O vacancy in amorphous ZrO2 stack with TiN(001) electrodes and 5.2 extra O per nm², amorphous ZrO2 region, 9.6 Å away from the last atomic plane of the electrode at interface 2, bonded to 3×Zr, 8.6×10¹³ cm⁻² by HSE06 (remark: one site in one model; only metastable here; includes a wider rearrangement of the stack; not checked against measurements) → E_f(EF,electrode) relative to molecular O2 5.59 eV, scavenging reaction energy, this site's O to an inner N site of the electrode with the N pushed interface-ward or into the interface, negative if favorable 5.42 eV, energy to transfer this site's O onto an already vacant N site of the electrode (negative if energetically favourable) 1.25 eV, energy to move O from this site to the nearer interface (negative if favorable) 4.36 eV
TiN(111)/orthorhombic Hf0.5Zr0.5O2/TiN(111) heterostructure with one O atom replaced by H, 0.9 Å from the outermost atomic plane of the electrode at interface 1, coordinated by 3 Ti and 1 Zr, 6.3×10¹³ cm⁻² by LAK (remark: one site in one model; not checked against measurements) → E^f at EF of the metal electrode, vs. H2 and O2 molecules 4.90 eV
O vacancy in amorphous HfO2 stack with TiN(111) electrodes and 5.2 extra O per nm², amorphous HfO2 region, 5.5 Å away from the last atomic plane of the electrode at interface 1, bonded to 4×Hf, 8.6×10¹³ cm⁻² by LAK (remark: one site in one model; includes a wider rearrangement of the stack; not checked against measurements) → E_f(EF,electrode) relative to molecular O2 5.28 eV, reaction energy for O scavenging from this site by the electrode, interstitial incorporation in its interior (negative = exothermic) 6.66 eV, energy to transfer this site's O onto an already vacant N site of the electrode (negative if energetically favourable) 0.49 eV, energy to move O from this site to the nearer interface (negative if favorable) -0.65 eV
H interstitial in a Ti3AlC(001)/monoclinic HfO2(001)/Ti3AlC(001) stack, 1.8 Å from the outermost electrode layer at interface 1, areal density 7.5×10¹³ cm⁻² by r2SCAN (remark: one site in one model; not checked against measurements) → E_f(EF,electrode) relative to molecular H2 -0.62 eV
interstitial H atom in a stack of amorphous Al2O3 between two Mo(110) electrodes, with 6.2 excess O atoms per nm², 1.1 Å from the outermost electrode layer at interface 1, areal density 8.9×10¹³ cm⁻² by HSE06 (remark: one site in one model; not checked against measurements) → E_f(EF,electrode) relative to molecular H2 -0.63 eV
W vacancy in a stack of monoclinic HfO2(010) between W(110) electrodes with 5.6 more O per nm², topmost electrode plane facing the oxide at interface 1, 1 O + 10 W ligands, Ns = 9.4×10¹³ cm⁻² by LAK (remark: one site in one model; not checked against measurements) → formation energy at the electrode's Fermi level (against bcc W) 1.01 eV
Al on Si's site in a stack of amorphous SiO2 between Mo(110) electrodes with 1.8 more O per nm², amorphous SiO2 region, 3.2 Å away from the last atomic plane of the electrode at interface 1, bonded to 4×O, 8.9×10¹³ cm⁻² by PBEsol (remark: one site in one model; includes a wider rearrangement of the stack; not checked against measurements) → formation energy at the electrode's Fermi level (against fcc Al and Si) -1.08 eV
V_O in a TaN(001)/a-HfO2/TaN(001) stack, 1.9 Å from the outermost atomic plane of the electrode at interface 2, coordinated by 2 Hf and 1 Ta, 8.0×10¹³ cm⁻² by HSE06 (remark: one site in one model; the defect moves or rebonds away from this site; includes a wider rearrangement of the stack; not checked against measurements) → E_f(EF,electrode) relative to molecular O2 5.35 eV, reaction energy for O scavenging from this site by the electrode, interstitial incorporation in its interior (negative = exothermic) 4.82 eV, energy to transfer this site's O onto an already vacant N site of the electrode (negative if energetically favourable) 3.82 eV, energy to move O from this site to the nearer interface (negative if favorable) 1.21 eV
oxygen vacancy in a metal-insulator-metal structure with amorphous Al2O3 and Pt(111) electrodes, 2.3 Å from the outermost atomic plane of the electrode at interface 1, coordinated by 2 Al and 1 Pt, 9.9×10¹³ cm⁻² by LAK (remark: one site in one model; only metastable here; run without spin; not checked against measurements) → E_f(EF,electrode) relative to molecular O2 3.44 eV, reaction energy for O scavenging from this site by the electrode, interstitial incorporation in its interior (negative = exothermic) 4.32 eV, energy to move O from this site to the nearer interface (negative if favorable) 2.52 eV
H on O's site in a stack of amorphous HfO2 and amorphous SiO2 between TiN(001) electrodes with 1.7 more O per nm², 2.1 Å from the electrode's outer plane at interface 1 (with the amorphous HfO2), at a site bonded to 2 Hf + 1 Ti, 8.6×10¹³ per cm² by LAK (remark: one site in one model; not checked against measurements) → E^f at EF of the metal electrode, vs. H2 and O2 molecules 5.31 eV
interstitial H in a stack of monoclinic HfO2(010) between Mo(110) electrodes with 5.6 more O per nm², in m-HfO2, 7.8 Å from the electrode surface plane at interface 1, areal density 9.4×10¹³ cm⁻² by LAK (remark: one site in one model; only one void was searched; not checked against measurements) → E_f(EF,electrode) relative to molecular H2 1.47 eV
C on O's site in a stack of monoclinic HfO2(001) between TaC(001) electrodes, 1.3 Å from the electrode's outer plane at interface 1, at a site bonded to 2 Hf + 1 Ta, 7.5×10¹³ per cm² by LAK (remark: one site in one model; the defect moves or rebonds away from this site; not checked against measurements) → energy of formation with respect to graphite and isolated O2 molecules, with the Fermi level set by the electrode 5.84 eV
N-for-O substitution in the TaN(001)/a-Al2O3/TaN(001) stack (excess O: 4.8 nm⁻²), 2.1 Å from the outermost atomic plane of the electrode at interface 1, coordinated by 2 Al and 1 Ta, 8.0×10¹³ cm⁻² by r2SCAN (remark: one site in one model; not checked against measurements) → E^f at EF of the metal electrode, vs. N2 and O2 molecules 3.19 eV
W on Hf's site in a stack of orthorhombic Hf0.5Zr0.5O2 between W(001) electrodes, interface 1, 1.7 Å from the electrode's outermost plane, site with 6 O neighbours, 7.5×10¹³ per cm² by LAK (remark: one site in one model; the defect moves or rebonds away from this site; includes another atom's leaving its site; far spins add noise; not checked against measurements) → formation energy at the electrode's Fermi level (against bcc W and hcp Hf) 2.56 eV
Al on Pt's site in a stack of monoclinic HfO2(010) between Pt(111) electrodes, topmost electrode plane facing the oxide at interface 1, 1 O + 9 Pt ligands, Ns = 9.4×10¹³ cm⁻² by HSE06 (remark: one site in one model; run without spin; a hybrid's energy for a metal is a doubtful reference; not checked against measurements) → formation energy at the electrode's Fermi level (against fcc Al and fcc Pt) -3.48 eV